At the PBEsol level, α-titanium shows an elastic constant C13 of 82.49 GPa, an elastic constant C33 of 198.4 GPa, an elastic constant C44 of 41.34 GPa, a Poisson's ratio (Hill average) of 0.333, a longitudinal speed of sound in a polycrystal of 6.112 km/s and a transverse speed of sound in a polycrystal of 3.057 km/s. In experiments on it, the C13 is 69 GPa (hcp, single crystal, 298 K), the C33 is 180.7 GPa (α, hexagonal close-packed, single crystal, 298 K, adiabatic), the C44 is 46.7 GPa (hexagonal, single crystal, 293 K), the Poisson's ratio is 0.34 (>99% purity), the longitudinal speed of sound is 6.1 km/s (isotropic) and the transverse speed of sound is 3182 m/s (293 K).
According to PBEsol, Al7PSb6 [I-4m2] has an elastic constant C13 of 43.13 GPa, an elastic constant C33 of 83.46 GPa, an elastic constant C44 of 38.40 GPa, a Poisson's ratio (Hill average) of 0.274, a Vickers hardness (empirical estimate) of 4.592 GPa and a longitudinal speed of sound in a polycrystal of 4.907 km/s.
According to PBEsol, tetragonal SnSc2MgN4 [I-42m] has an elastic constant C13 of 118.6 GPa, an elastic constant C33 of 169.2 GPa, an elastic constant C44 of 67.98 GPa, a Poisson's ratio (Hill average) of 0.346, a longitudinal speed of sound in a polycrystal of 6.809 km/s and a transverse speed of sound in a polycrystal of 3.306 km/s.
According to PBEsol, trigonal Y2InSc3N6 [P3m1] has an elastic constant C13 of 97.07 GPa, an elastic constant C33 of 371.3 GPa, an elastic constant C44 of 112.2 GPa, a Poisson's ratio (Hill average) of 0.233, a longitudinal speed of sound in a polycrystal of 7.893 km/s and a transverse speed of sound in a polycrystal of 4.658 km/s.
At the PBEsol level, rhombohedral B2Al3P2As3 [R3m] shows an elastic constant C13 of 48.81 GPa, an elastic constant C33 of 223.9 GPa, an elastic constant C44 of 43.28 GPa, a Poisson's ratio (Hill average) of 0.258, a Vickers hardness (empirical estimate) of 7.988 GPa and a longitudinal speed of sound in a polycrystal of 6.747 km/s.
According to N12, tetragonal InK2H5 [P4/mmm] has an elastic constant C13 of 8.35 GPa, an elastic constant C33 of 57.88 GPa, an elastic constant C44 of 9.17 GPa, a Poisson's ratio (Hill average) of 0.244, a longitudinal speed of sound in a polycrystal of 3.639 km/s and a transverse speed of sound in a polycrystal of 2.117 km/s.
According to PBEsol, tetragonal SnMnMg [P4/nmm] has an elastic constant C13 of 32.70 GPa, an elastic constant C33 of 135.2 GPa, an elastic constant C44 of 14.47 GPa, a largest spin moment on one atom of 2.557 μB, a Poisson's ratio (Hill average) of 0.289 and a longitudinal speed of sound in a polycrystal of 4.162 km/s.
According to r2SCAN, MgMoCu2 [P4/mmm] has an elastic constant C13 of 108.0 GPa, an elastic constant C33 of 163.7 GPa, an elastic constant C44 of 105.8 GPa, a Poisson's ratio (Hill average) of 0.298, a longitudinal speed of sound in a polycrystal of 5.402 km/s and a transverse speed of sound in a polycrystal of 2.897 km/s.
According to PBEsol, rhombohedral LuLiS2 [R-3m] has an elastic constant C13 of 25.05 GPa, an elastic constant C33 of 84.45 GPa, an elastic constant C44 of 27.42 GPa, a Poisson's ratio (Hill average) of 0.227, a longitudinal speed of sound in a polycrystal of 4.365 km/s and a transverse speed of sound in a polycrystal of 2.593 km/s.
At the PBEsol+D3(BJ) level, hexagonal Zn2BeSTe2 [P6_3mc] shows an elastic constant C13 of 36.94 GPa, an elastic constant C33 of 141.4 GPa, an elastic constant C44 of 23.12 GPa, a Poisson's ratio (Hill average) of 0.299, a longitudinal speed of sound in a polycrystal of 4.456 km/s and a transverse speed of sound in a polycrystal of 2.385 km/s.
At the PBEsol level, tetragonal CdPb4S5 [I4] shows an elastic constant C13 of 19.63 GPa, an elastic constant C33 of 112.3 GPa, an elastic constant C44 of 17.05 GPa, a Poisson's ratio (Hill average) of 0.297, a longitudinal speed of sound in a polycrystal of 3.529 km/s and a transverse speed of sound in a polycrystal of 1.897 km/s.
According to PBEsol, TiVW [P3m1] has an elastic constant C13 of 148.8 GPa, an elastic constant C33 of 299.9 GPa, an elastic constant C44 of 81.26 GPa, a Drude plasma energy (mean over directions) of 5.072 eV, a Drude plasma energy (in the basal plane) of 4.823 eV and a Drude plasma energy (along c) of 5.538 eV.
According to PBEsol, tetragonal Cs2Sr2PBi [P4mm] has an elastic constant C13 of 11.20 GPa, an elastic constant C33 of 28.55 GPa, an elastic constant C44 of 4.30 GPa, a Poisson's ratio (Hill average) of 0.295, a longitudinal speed of sound in a polycrystal of 2.492 km/s and a transverse speed of sound in a polycrystal of 1.344 km/s.
According to LDA, MgCd2SeTe2 [P3m1] has an elastic constant C13 of 31.38 GPa, an elastic constant C33 of 71.51 GPa, an elastic constant C44 of 12.80 GPa, a Poisson's ratio (Hill average) of 0.353, a longitudinal speed of sound in a polycrystal of 3.534 km/s and a transverse speed of sound in a polycrystal of 1.682 km/s.
At the r2SCAN level, LaLu2In [P4/mmm] shows an elastic constant C13 of 34.99 GPa, an elastic constant C33 of 60.56 GPa, an elastic constant C44 of 47.82 GPa, a Poisson's ratio (Hill average) of 0.225, a longitudinal speed of sound in a polycrystal of 3.091 km/s and a transverse speed of sound in a polycrystal of 1.840 km/s.
At the PBEsol level, trigonal ZnCdMg2S4 [P3m1] shows an elastic constant C13 of 44.83 GPa, an elastic constant C33 of 101.7 GPa, an elastic constant C44 of 16.45 GPa, a Poisson's ratio (Hill average) of 0.358, a longitudinal speed of sound in a polycrystal of 5.160 km/s and a transverse speed of sound in a polycrystal of 2.424 km/s.
According to PBEsol, tetragonal AlIn2ScN4 [I-4] has an elastic constant C13 of 131.1 GPa, an elastic constant C33 of 202.1 GPa, an elastic constant C44 of 84.56 GPa, a Poisson's ratio (Hill average) of 0.331, a longitudinal speed of sound in a polycrystal of 6.543 km/s and a transverse speed of sound in a polycrystal of 3.292 km/s.
At the PBEsol level, RbZnP [P63/mmc] shows an elastic constant C13 of 10.27 GPa, an elastic constant C33 of 57.22 GPa, an elastic constant C44 of 17.06 GPa, a Poisson's ratio (Hill average) of 0.218, a longitudinal speed of sound in a polycrystal of 4.401 km/s and a transverse speed of sound in a polycrystal of 2.642 km/s.
According to PBEsol, trigonal Pb2CdSe3 [P-3m1] has an elastic constant C13 of 46.84 GPa, an elastic constant C33 of 82.17 GPa, an elastic constant C44 of 30.51 GPa, a Poisson's ratio (Hill average) of 0.324, a longitudinal speed of sound in a polycrystal of 3.356 km/s and a transverse speed of sound in a polycrystal of 1.713 km/s.
At the r2SCAN level, tetragonal RuTa2 [I4/mmm] shows an elastic constant C13 of 183.6 GPa, an elastic constant C33 of 356.9 GPa, an elastic constant C44 of 112.8 GPa, a Poisson's ratio (Hill average) of 0.351, a longitudinal speed of sound in a polycrystal of 4.837 km/s and a transverse speed of sound in a polycrystal of 2.320 km/s.
According to PBEsol, tetragonal Al3P2As [I-4m2] has an elastic constant C13 of 62.18 GPa, an elastic constant C33 of 120.0 GPa, an elastic constant C44 of 56.60 GPa, a Poisson's ratio (Hill average) of 0.274, a Vickers hardness (empirical estimate) of 6.587 GPa and a longitudinal speed of sound in a polycrystal of 7.027 km/s.
At the PBEsol level, rhombohedral Cu3Sr [R-3m] shows an elastic constant C13 of 21.18 GPa, an elastic constant C33 of 93.57 GPa, an elastic constant C44 of 14.15 GPa, a Drude plasma energy (mean over directions) of 5.214 eV, a Drude plasma energy (in the basal plane) of 6.056 eV and a Drude plasma energy (along c) of 2.865 eV.
At the optB88-vdW level, tetragonal Ir2RhSc [P4/mmm] shows an elastic constant C13 of 182.9 GPa, an elastic constant C33 of 312.4 GPa, an elastic constant C44 of 149.6 GPa, a Poisson's ratio (Hill average) of 0.293, a longitudinal speed of sound in a polycrystal of 5.086 km/s and a transverse speed of sound in a polycrystal of 2.753 km/s.
At the PBEsol level, SrPtZn2 [R3m] shows an elastic constant C13 of 21.42 GPa, an elastic constant C33 of 84.48 GPa, an elastic constant C44 of 13.31 GPa, a Drude plasma energy (mean over directions) of 5.325 eV, a Drude plasma energy (in the basal plane) of 6.042 eV and a resistivity times mean free path, ρλ (mean over directions) of 13.11 10⁻¹⁶ Ω m².
According to PBEsol, MoAu2Ag [P4/mmm] has an elastic constant C13 of 162.6 GPa, an elastic constant C33 of 220.2 GPa, an elastic constant C44 of 67.89 GPa, a Drude plasma energy (mean over directions) of 5.844 eV, a Drude plasma energy (in the basal plane) of 6.427 eV and a Drude plasma energy (along c) of 4.454 eV.
According to PBEsol, tetragonal GaGe2P [I-42d] has an elastic constant C13 of 46.88 GPa, an elastic constant C33 of 110.4 GPa, an elastic constant C44 of 57.99 GPa, a Poisson's ratio (Hill average) of 0.226, a Vickers hardness (empirical estimate) of 6.985 GPa and a longitudinal speed of sound in a polycrystal of 5.260 km/s.
According to HSE06, IrPt2Pd [P4/mmm] has an elastic constant C13 of 234.4 GPa, an elastic constant C33 of 324.2 GPa, an elastic constant C44 of 108.4 GPa, a Poisson's ratio (Hill average) of 0.359, a longitudinal speed of sound in a polycrystal of 4.394 km/s and a transverse speed of sound in a polycrystal of 2.063 km/s.
According to HSE06, hexagonal LiCaP [P6_3/mmc] has an elastic constant C13 of 24.92 GPa, an elastic constant C33 of 82.10 GPa, an elastic constant C44 of 44.91 GPa, a Poisson's ratio (Hill average) of 0.174, a longitudinal speed of sound in a polycrystal of 7.085 km/s and a transverse speed of sound in a polycrystal of 4.451 km/s.
According to HISS, tetragonal BiNbHf2 [P4/mmm] has an elastic constant C13 of 76.77 GPa, an elastic constant C33 of 240.9 GPa, an elastic constant C44 of 64.57 GPa, a Poisson's ratio (Hill average) of 0.275, a longitudinal speed of sound in a polycrystal of 4.174 km/s and a transverse speed of sound in a polycrystal of 2.326 km/s.
At the HSE03+SOC level, tetragonal InWTi2 [P4/mmm] shows an elastic constant C13 of 103.8 GPa, an elastic constant C33 of 192.7 GPa, an elastic constant C44 of 76.10 GPa, a Poisson's ratio (Hill average) of 0.289, a longitudinal speed of sound in a polycrystal of 5.081 km/s and a transverse speed of sound in a polycrystal of 2.769 km/s.
At the GFN1-xTB (tight binding) level, tetragonal B2PN [I-42d] shows an elastic constant C13 of 138.8 GPa, an elastic constant C33 of 442.6 GPa, an elastic constant C44 of 242.9 GPa, a Poisson's ratio (Hill average) of 0.171, a Vickers hardness (empirical estimate) of 30.99 GPa and a longitudinal speed of sound in a polycrystal of 12.74 km/s.
At the rev-vdW-DF2 level, rhombohedral ordered Ba0.8Sr0.2Te [R-3m] shows an elastic constant C13 of 24.70 GPa, an elastic constant C33 of 51.49 GPa, an elastic constant C44 of 29.08 GPa, a Poisson's ratio (Hill average) of 0.248, a longitudinal speed of sound in a polycrystal of 3.467 km/s and a transverse speed of sound in a polycrystal of 2.006 km/s.